Computed values

r2SCAN+rVV10 predicts that CoWCl7 [P42/mmc] has a net spin moment of 0.00 μB/atom.
r2SCAN+rVV10 gives Mn₂SrO₄ [P2₁/m] a net spin moment of 0.00 μB/atom.
r2SCAN+rVV10 predicts that LuNaRb₂Br₆ [P2₁/c] has a net spin moment of 0.00 μB/atom.
PBE predicts that Li₇Si₂ [P3̄m1] has a net spin moment of 0.00 μB/atom.
r2SCAN+U predicts that CoNiAc₂O₆ [P2₁/c] has a net spin moment of 0.50 μB/atom.
r²SCAN predicts that Rh₂MnH₃ [Cmmm] has a net spin moment of 0.00 μB/atom.
r²SCAN predicts that VCoCs₂O₅ [P2₁] has a net spin moment of 0.00 μB/atom.
r²SCAN predicts that Ag3PO4 [Ccc2] has a net spin moment of 0.00 μB/atom.
r2SCAN+rVV10 predicts that TiHgTl₂Se₄ [Fddd] has a net spin moment of 0.00 μB/atom.
rev-vdW-DF2 gives La₂GeI₂ [P3̄m1] a net spin moment of 0.00 μB/atom.
r²SCAN predicts that CoCs₄O₂F₃ [P4/nmm] has a net spin moment of 0.00 μB/atom.
PBE gives Sn₂Ag₂Se₃ [R3̄m] a net spin moment of 0.00 μB/atom.